Relaxed structures from a DFT study of CH3 adsorbed on Si-terminated C54-TiSi2(111) precovered with 8.8 Br per nm²

They can include metastable forms and reference structures, such as a clean host or a free molecule. Learned potentials proposed many of the starting structures, and made any amorphous part.

A slab (Br12CH3Si48Ti24), relaxed in rev-vdW-DF2 with the first 30 atoms held:
88
Lattice="11.8869 0 0 -3.2621 11.4608 0 0 0 22.5" pbc="T T F"
Si 0.07 2.651 6
Si 6.014 2.651 6
Si 2.945 6.471 6
Si 8.889 6.471 6
Si -0.123 10.292 6
Si 5.82 10.292 6
Si 3.042 1.896 6.934
Si 8.986 1.896 6.934
Si -0.026 5.716 6.934
Si 5.917 5.716 6.934
Si 2.849 9.536 6.934
Si 8.792 9.536 6.934
Ti 5.072 0.384 7.256
Ti 11.016 0.384 7.256
Ti 2.004 4.204 7.256
Ti 7.947 4.204 7.256
Ti -1.065 8.024 7.256
Ti 4.879 8.024 7.256
Ti -0.968 3.448 8.19
Ti 4.975 3.448 8.19
Ti 1.907 7.269 8.19
Ti 7.85 7.269 8.19
Ti -1.162 11.089 8.19
Ti 4.782 11.089 8.19
Si 1.062 1.936 8.512
Si 7.005 1.936 8.512
Si 3.937 5.757 8.512
Si 9.88 5.757 8.512
Si 0.868 9.577 8.512
Si 6.812 9.577 8.512
Si 9.908 1.249 9.419
Si 0.902 5.035 9.416
Si 6.856 5.007 9.412
Si -2.116 8.833 9.422
Si 3.824 8.825 9.411
Si 3.93 1.22 9.458
Si 8.61 11.114 9.633
Si 2.909 3.505 9.676
Si -0.133 7.284 9.729
Si 5.783 7.258 9.712
Si 2.672 11.167 9.658
Si 8.839 3.497 9.786
Si -0.03 2.653 10.544
Si 8.856 6.489 10.59
Si 2.852 6.553 10.576
Si 6.004 2.731 10.712
Si -0.133 10.345 10.701
Si 5.871 10.359 10.754
Ti 7.954 1.131 11.046
Ti 4.852 5.021 10.992
Ti 7.769 8.742 11.033
Ti 1.81 8.805 10.99
Ti -1 4.944 11.205
Ti 2.01 1.182 11.275
Si 3.727 10.232 11.732
Si -2.256 10.265 11.794
Ti 4.946 0.384 11.928
Ti 10.97 0.412 11.9
Ti 1.867 4.196 11.919
Ti -1.231 7.905 11.932
Si 3.971 2.807 12.021
Si 6.936 6.576 12.039
Ti 4.766 7.905 12.002
Ti 7.842 4.209 12.14
Si 0.982 6.566 12.131
Si 9.826 2.595 12.279
Si 3.329 6.062 12.98
Si 0.238 2.571 13.074
Si 5.82 3.139 13.418
Br 9.895 5.86 13.41
Si 1.299 8.649 13.441
Si 7.388 8.954 13.534
Br 6.977 0.301 13.627
Br 3.104 0.572 13.705
Si 5.731 5.551 13.675
Br -0.896 8.938 14.335
Br 5.123 8.901 14.377
Br 7.578 11.187 14.384
Br 8.757 3.093 14.467
Br 2.491 4.544 14.588
Br 0.201 2.52 15.425
Br 8.15 7.979 15.505
C 5.708 5.777 15.559
Br 2.1 8.262 15.554
Br 5.482 2.512 15.651
H 5.612 6.831 15.836
H 4.869 5.201 15.964
H 6.648 5.373 15.959

A slab (Br12CH3Si48Ti24), relaxed in rev-vdW-DF2 with the first 30 atoms held:
88
Lattice="11.8869 0 0 -3.2621 11.4608 0 0 0 22.5" pbc="T T F"
Si 0.07 2.651 6
Si 6.014 2.651 6
Si 2.945 6.471 6
Si 8.889 6.471 6
Si -0.123 10.292 6
Si 5.82 10.292 6
Si 3.042 1.896 6.934
Si 8.986 1.896 6.934
Si -0.026 5.716 6.934
Si 5.917 5.716 6.934
Si 2.849 9.536 6.934
Si 8.792 9.536 6.934
Ti 5.072 0.384 7.256
Ti 11.016 0.384 7.256
Ti 2.004 4.204 7.256
Ti 7.947 4.204 7.256
Ti -1.065 8.024 7.256
Ti 4.879 8.024 7.256
Ti -0.968 3.448 8.19
Ti 4.975 3.448 8.19
Ti 1.907 7.269 8.19
Ti 7.85 7.269 8.19
Ti -1.162 11.089 8.19
Ti 4.782 11.089 8.19
Si 1.062 1.936 8.512
Si 7.005 1.936 8.512
Si 3.937 5.757 8.512
Si 9.88 5.757 8.512
Si 0.868 9.577 8.512
Si 6.812 9.577 8.512
Si 9.908 1.249 9.418
Si 0.902 5.035 9.416
Si 6.856 5.008 9.411
Si -2.116 8.833 9.422
Si 3.824 8.824 9.411
Si 3.93 1.22 9.458
Si 8.61 11.114 9.633
Si 2.909 3.506 9.676
Si -0.133 7.284 9.729
Si 5.783 7.258 9.712
Si 2.672 11.168 9.658
Si 8.839 3.497 9.785
Si -0.03 2.652 10.544
Si 8.856 6.488 10.59
Si 2.852 6.552 10.576
Si 6.005 2.732 10.714
Si -0.133 10.344 10.7
Si 5.871 10.359 10.754
Ti 7.954 1.13 11.045
Ti 4.853 5.021 10.99
Ti 7.769 8.742 11.031
Ti 1.809 8.805 10.99
Ti -1 4.943 11.205
Ti 2.012 1.182 11.275
Si 3.727 10.231 11.73
Si -2.256 10.264 11.794
Ti 4.944 0.382 11.926
Ti 10.97 0.412 11.9
Ti 1.867 4.196 11.919
Ti -1.231 7.904 11.931
Si 3.973 2.807 12.021
Si 6.936 6.577 12.04
Ti 4.766 7.905 12.002
Ti 7.842 4.21 12.142
Si 0.983 6.566 12.131
Si 9.826 2.595 12.279
Si 3.332 6.059 12.979
Si 0.237 2.571 13.074
Si 5.819 3.143 13.42
Br 9.895 5.86 13.41
Si 1.299 8.649 13.44
Si 7.388 8.954 13.533
Br 6.975 0.304 13.625
Br 3.105 0.571 13.706
Si 5.732 5.553 13.678
Br -0.897 8.937 14.335
Br 5.123 8.905 14.375
Br 7.581 11.187 14.384
Br 8.757 3.093 14.468
Br 2.49 4.543 14.587
Br 0.201 2.52 15.426
Br 8.148 7.976 15.503
C 5.702 5.782 15.563
Br 2.1 8.263 15.553
Br 5.482 2.515 15.654
H 5.604 6.835 15.837
H 4.86 5.207 15.961
H 6.639 5.376 15.969

A slab (Br12Si48Ti24), relaxed in rev-vdW-DF2 with the first 30 atoms held:
84
Lattice="11.8869 0 0 -3.2621 11.4608 0 0 0 22.5" pbc="T T F"
Si 0.07 2.651 6
Si 6.014 2.651 6
Si 2.945 6.471 6
Si 8.889 6.471 6
Si -0.123 10.292 6
Si 5.82 10.292 6
Si 3.042 1.896 6.934
Si 8.986 1.896 6.934
Si -0.026 5.716 6.934
Si 5.917 5.716 6.934
Si 2.849 9.536 6.934
Si 8.792 9.536 6.934
Ti 5.072 0.384 7.256
Ti 11.016 0.384 7.256
Ti 2.004 4.204 7.256
Ti 7.947 4.204 7.256
Ti -1.065 8.024 7.256
Ti 4.879 8.024 7.256
Ti -0.968 3.448 8.19
Ti 4.975 3.448 8.19
Ti 1.907 7.269 8.19
Ti 7.85 7.269 8.19
Ti -1.162 11.089 8.19
Ti 4.782 11.089 8.19
Si 1.062 1.936 8.512
Si 7.005 1.936 8.512
Si 3.937 5.757 8.512
Si 9.88 5.757 8.512
Si 0.868 9.577 8.512
Si 6.812 9.577 8.512
Si 9.911 1.24 9.421
Si 0.909 5.032 9.423
Si 6.862 4.997 9.413
Si -2.119 8.827 9.421
Si 3.826 8.843 9.423
Si 3.938 1.213 9.465
Si 8.608 11.107 9.633
Si 2.907 3.489 9.683
Si -0.127 7.281 9.738
Si 5.771 7.261 9.682
Si 2.682 11.164 9.666
Si 8.854 3.487 9.775
Si -0.023 2.649 10.546
Si 8.869 6.488 10.589
Si 2.845 6.561 10.584
Si 5.999 2.723 10.734
Si -0.145 10.346 10.692
Si 5.856 10.353 10.768
Ti 4.838 5.01 10.939
Ti 7.955 1.138 11.046
Ti 7.757 8.732 11.019
Ti 1.803 8.82 10.999
Ti -1 4.937 11.199
Ti 2.018 1.181 11.287
Si 3.719 10.248 11.782
Si -2.263 10.254 11.801
Ti 4.936 0.378 11.933
Ti 10.971 0.394 11.906
Ti 1.879 4.202 11.932
Si 6.882 6.528 11.91
Ti -1.24 7.894 11.936
Ti 4.759 7.935 11.982
Si 3.994 2.82 12.066
Ti 7.852 4.2 12.104
Si 0.992 6.577 12.145
Si 9.84 2.583 12.287
Si 3.397 6.036 12.989
Si 0.259 2.54 13.075
Br 9.889 5.846 13.399
Si 1.221 8.697 13.43
Si 5.776 3.33 13.495
Si 7.338 8.847 13.552
Br 6.934 0.347 13.661
Br 3.129 0.591 13.733
Si 5.755 5.692 13.691
Br -1.015 8.97 14.322
Br 8.762 3.082 14.442
Br 5.068 8.851 14.414
Br 7.595 11.086 14.387
Br 2.452 4.614 14.618
Br 0.228 2.464 15.417
Br 7.992 7.744 15.504
Br 2.002 8.338 15.541
Br 5.506 2.809 15.739
